With PBE+D3(BJ), we obtain for the neutral point defect Vac_Mo in TaMoS₄ [No. 187] (24-atom supercell, referenced to the pure elements) a defect formation energy of 6.85 eV.
Calculations on Nb₂Zr₂SrBa₂O₁₂ [No. 166] with DFT-LDA yield a mean electron mass of 0.56 electron masses.